DFT results

[hybrid DFT (HSE06)] Al-site Mg near the a-Al2O3/a-InGa3Zn2O8 interface, distance to interface 1 = 0.0 Å, in a-InGa3Zn2O8, O coordination number 5 (remark: one site in one model; a metastable level; the glass itself may hold the carrier; this method missed its lab check; includes rebonding): vertical charge transition level above the VBM of amorphous InGa3Zn2O8 (charge 0 → -1) = 2.57 eV, energy gained by relaxing the defect in charge state -1 from the geometry of charge state 0 = 1.82 eV, mass-weighted displacement ΔQ between charge states 0 and -1 = 4.2 amu^½ Å